First-principles data

HSE06 predicts that Os on Ga's site in wurtzite GaN (P63mc) (charge 0, spin 1/2, about Cs symmetry, nucleus: Ga with 4 N at 1.93 to 1.95 Å, 3.13 Å from the atom with the most spin, mean of 2 alike) (remark: the sign means little, as η is near 1) has a quadrupole coupling eQVzz/h of ⁶⁹Ga of -6.08 MHz and a field-gradient asymmetry η of 0.97.